HSE06 ΔSCF on r²SCAN+rVV10 geometries run on hydroxylated α-Al2O3(0001) termination with 15.3 μ-OH/nm², O atom (bonded to Mo; accepting an H bond from O) of intact adsorbed MoOCl4, areal coverage of 0.73 per square nanometer (remark: its lab check passed, but had no case like this; a bond of the surface opens; less sure, as electrons probably drifted into a level that the hole pulls down) finished: core-level O 1s binding energy (from the vacuum level of the adsorbate-free surface, calibrated to one measured line) = 536.00 eV, core-level O 1s binding-energy shift (relative to the substrate's own line) = 1.84 eV
DD-r²SCAN run on α-quartz silicon(IV) oxide, arsenic–vacancy complex (AsSi–VO), total magnetic moment 0 μB for q = +1 and 1 μB for q = 0, metastable configuration at q = 0 (remark: from an extrapolated curve; such values missed their lab check) finished: relaxation energy (charge 0, from the geometry of charge +1) = 4.24 eV
HSE06 on r²SCAN geometries run on boron nitride (space group F-43m), coherent twin boundary on (111), rotation twin, 3% compression along the plane normal, enthalpy at that constant normal stress, repeat distance 34 Å (remark: not checked against measurements) finished: calculated band gap without the fault = 5.700 eV
PBEsol run on ZrSi2 (space group Cmcm), Ni on Si's site, the 4c Si site whose nearest neighbor is Si at 2.39 Å (remark: not checked against measurements) finished: formation energy relative to that of Ni's most stable site (extreme Zr-rich limit, where a native defect costs no energy) = 0.07 eV, formation energy relative to that of Ni's most stable site (extreme Si-rich limit, where a native defect costs no energy) = 1.45 eV, formation energy relative to that of Ni's most stable site (chemical potentials midway between their two extremes) = 0.07 eV
r2SCAN run on hydrogen interstitial defect in amorphous In-Ga-Zn oxide of metal composition In:Ga:Zn = 2:1:3, structure 4, 162 atoms per cell (remark: a learned potential made the glass; the activation energy is too high, to judge by measurements) finished: long-range migration barrier from the deepest site (charge +1) = 1.27 eV
ωB97M-V/C-PCM//B3LYP-D4 run on the aqueous cleavage of the Si-O bond of Si(OH)3-OAl(OH)3⁻ (a cluster model of a silicate of Al) by HF, 3 further explicit waters, etchant at 1 mol/L, associative path (remark: this method missed its lab check; includes the metal's uptake of water; the metal may hold too few waters; forms with a further bridge, which can be much lower, were left out) finished: Gibbs energy of the product complex relative to the separated reactants (25 °C) = -3.8 kJ/mol
r2SCAN run on low-density a-InGaZnO4 (ρ = 4.75 g/cm³), In atom (bonded to 5 O; 2.78 Å from the defect) at an O vacancy holding two H (charge +2; as one H on metal and a hydroxyl; the missing O was bonded to 2 In, 1 Ga and 1 Zn; nearest metals Ga at 1.9 Å, In at 2.2 Å, In at 2.6 Å, Zn at 2.6 Å and Zn at 3.5 Å) (remark: not checked against measurements; a learned potential made the glass; without the cell's charged background, about 0.2 eV higher per unit of positive charge; with the core hole its sign may differ) finished: initial-state In 1s binding-energy shift (relative to its element's mean in the defect-free film) = 0.44 eV, initial-state In 1s binding-energy shift (relative to the same atom without the defect) = 0.65 eV
HSE06 on r²SCAN geometries run on amorphous In-Ga-Zn-O (In:Ga:Zn = 3:1:2), O atom (bonded to 3 In at 2.05 to 2.20 Å), no defects, quench #3 (remark: such values missed their lab check; a learned potential made the glass) finished: quadrupole coupling C_Q of ¹⁷O = 3.30 MHz
RPBE on rescaled r²SCAN geometries run on tantalum disilicide (space group P6222), free-standing 0.44 nm thick (0001) film, conduction along [10-10] at 300 K, 2 atomic planes thick (remark: not checked against measurements) finished: ballistic conductance per width = 4.81 G₀/nm, ballistic conductance per cross-sectional area = 0.845 ×10¹⁵ S/m², ratio to the bulk's ballistic conductance per area = 2.39, ratio to the bulk's conductivity (at the same constant relaxation time) = 3.06
r²SCAN+rVV10 run on hcp Ru(0001) / one sheet of 2H-MoS2 / hcp Ru(0001) junction, ordered from the bottom up, 4:3:4 surface-cell coincidence, maximum strain 1%, close-packed rows of each crystal rotated from the preceding one's by 30° then 30°, zigzag rows for the 2D layer (remark: an idealized interface) finished: net Bader charge per area of the lower Ru = 1.8 e/nm², net Bader charge per area of the 2H-MoS2 = -3.6 e/nm², net Bader charge per area of the upper Ru = 1.8 e/nm²
optB88-vdW//r²SCAN+rVV10 run on bare copper(111), reaction SiMe2(NMe2)2 → C6H17N2Si* + H* (by C-H scission; SiMe2(NMe2)2 = bis(dimethylamino)dimethylsilane), cell footprint 0.88 nm² (remark: not checked against measurements) finished: reaction energy (from the separated reactants to the adsorbed products, with the surface annealed) = -0.18 eV
harmonic transition-state theory on RPBE//rev-vdW-DF2 run on the reaction SiCl3F* → SiCl3* + F* on Si-terminated MnP-type RhSi(011) (axes b < a < c) (remark: further bonds break past the saddle) finished: log10 of the backward rate constant in s⁻¹ (300 °C, per site at unit coverages) = -5.0, log10 of the reaction probability per collision from the gas (300 °C) = -17.7